crystal  space group  case  method  remark  electron affinity (EA) [eV]
(1 0 0)-oriented ordered Hf$_{0.25}$Zr$_{0.25}$Ti$_{0.5}$O$_2$ surface  I-4m2, no. 119  6.8-Å-thick slab  DFT-PBEsol  -  4.1
(11-20)-oriented HgSiN$_2$ surface  P3m1, no. 156  7.8-Å-thick slab  DFT-PBE  doubtful: the cells may differ in a second way, such as a distortion that only some of them made, so their differences needn't come from the stated change  5.3
rhombohedral Sb₂SSeTe  R3m  2D form, 1 monolayer  HSE03  doubtful  4.5
Hg5Se2Te3  R3m  (11-20) surface, 9.0 Å film  DFT-PBEsol  -  4.5